With PBEsol, we obtain for tetragonal ordered GaP₀.₂₅As₀.₅Sb₀.₂₅ in I4̄ (uniaxial strain ∥ [110]: -1%) (remark: without LO-TO splitting) a highest phonon wavenumber at q = 0 (without LO–TO splitting) of 337 cm⁻¹. With r2SCAN+SOC, we obtain for SrIr2B2 in Fddd a DOS within ~0.2 eV of E_F of 0.167 states/eV per atom. Calculations on cubic cesium silver bromide (Cs₃AgBr₄) in Pm3̄m with r2SCAN yield an average volume per atom of 43.4 Å3/atom. With PBEsol, we obtain for orthorhombic calcium aluminum silicide (CaAlSi) in Cmcm a lowest optical phonon frequency at Γ (imaginary shown as negative) of 154.6 cm⁻¹, a dimensionless electron–phonon coupling λ_el-ph of 0.463 and an electron mean free path at room temperature of 6.995 nm. With r2SCAN, we obtain for tetragonal magnesium ruthenium germanide (MgRu₂Ge₂) in I4/mmm a DOS within ~0.2 eV of E_F of 0.220 states/eV per atom, a ħω_p (directional average) of 2.503 eV, a free-carrier plasma energy in the ab plane of 2.783 eV, a bare c-axis plasma frequency ω_p,c of 1.819 eV, a product of resistivity and electron mean free path, averaged over directions of 39.02 10⁻¹⁶ Ω m² and a ρλ perpendicular to the c-axis of 31.12 10⁻¹⁶ Ω m². With PBEsol, we obtain for orthorhombic lanthanum yttrium tungsten nitride (LaYW₂N₆) in Amm2 an average volume per atom of 14.1 Å3/atom. Calculations on orthorhombic ordered Ba₂Zn₀.₅Cd₀.₅ in Cmmm with vdW-DF-C09 (remark: doubtful: it relaxed to a cell whose proportions differ from the given one's by over 8%) yield a formation energy per atom of -0.10 eV atom⁻¹. Calculations on tetragonal gallium aluminum phosphide (Ga₂AlP₃) in I4̄m2 (under 6 GPa pressure) with HSE06 yield a computed bandgap energy of 2.17 eV. With r2SCAN, we obtain for hexagonal scandium sulfide (ScS) in P6̄m2 (lattice parameters set to ScSe values) a DOS within ~0.2 eV of E_F of 1.482 states/eV per atom, a Fermi-surface average of v_F of 2.043 10⁵ m/s, a ħω_p (directional average) of 3.452 eV, a free-carrier plasma energy in the ab plane of 3.583 eV, a bare c-axis plasma frequency ω_p,c of 3.174 eV and a product of resistivity and electron mean free path, averaged over directions of 10.52 10⁻¹⁶ Ω m². Calculations on orthorhombic intermetallic Ag₂IrCuAl₂ in F222 (lattice parameters set to Ru₂IrCuAl₂ values) with vdW-DF-cx yield a DOS within ~0.2 eV of E_F of 0.306 states/eV per atom. With r2SCAN-L, we obtain for cubic intermetallic ScAgIn₂ in Fm3̄m an average volume per atom of 21.5 Å3/atom. With HSE12s, we obtain for trigonal intermetallic Pd₂RhIn₃ in P3̄m1 a computed bandgap energy of 0.00 eV. With r2SCAN+D3(BJ)-ATM, we obtain for VTaP2 in Imm2 (on the lattice of VMoP2) a DOS within ~0.2 eV of E_F of 0.194 states/eV per atom, a Fermi-surface average of v_F of 2.860 10⁵ m/s, a ħω_p (directional average) of 1.749 eV and a product of resistivity and electron mean free path, averaged over directions of 73.33 10⁻¹⁶ Ω m². With PBEsol, we obtain for rhombohedral Sr₂AsI in R3̄m (uniaxial strain ∥ [11̄00]: +3%) (remark: without LO-TO splitting) a highest phonon wavenumber at q = 0 (without LO–TO splitting) of 152 cm⁻¹. Calculations on tetragonal intermetallic HfCo₂Cu in P4/mmm with MACE-MPA-0 (machine-learned potential) yield a formation energy per atom of -0.22 eV atom⁻¹. Calculations on rhombohedral Ag₆TeO₆ in R3̄ with AM05 yield a computed lowest direct band-gap energy E_dir of 0.698 eV. Calculations on trigonal sodium tin gallium fluoride (NaSnGaF₆) in P3 with r2SCAN+rVV10 yield an electron effective mass of 0.72 m0. With PBEsol, we obtain for τ-MnAl in P4/mmm (-2.4% biaxial strain in the (110) plane) a net magnetic moment μ of 1.10 μB/atom. With r2SCAN, we obtain for PdCuSc2 in Fm-3m (remark: without LO-TO splitting) a highest phonon wavenumber at q = 0 (without LO–TO splitting) of 244 cm⁻¹. Calculations on triclinic SrAu₂SiS₃Se in P1 with PBEsol yield a hole effective mass (harmonic mean over directions) of 0.420 m0, an arithmetic mean of the Voigt and Reuss shear moduli of 9.34 GPa, an isotropic Young's modulus in the Voigt–Reuss–Hill (VRH) scheme of 25.46 GPa, a Poisson's ratio ν_H in the Hill approximation of 0.363 and a longitudinal wave speed c_L in a polycrystal of 2.674 km s⁻¹. With PET-OMat-S (machine-learned potential), we obtain for orthorhombic Al₅N₂P₃ in Imm2 an average volume per atom of 16.0 Å3/atom. With PBEsol, we obtain for tetragonal actinium zinc vanadium nitride (AcZn₂VN₄) in I4̄2m (uniaxial strain ∥ [001]: -1%) an average volume per atom of 12.9 Å3/atom. With optB88-vdW, we obtain for monoclinic intermetallic Ru₅PtAl₆ in C2/m a DOS within ~0.4 eV of E_F of 0.633 states/eV per atom. With SCAN, we obtain for rhombohedral ordered SnS₁.₇₅Se₀.₂₅ in R3m (remark: doubtful: it includes the strain energy of another functional's geometry) a formation energy per atom of -0.45 eV atom⁻¹.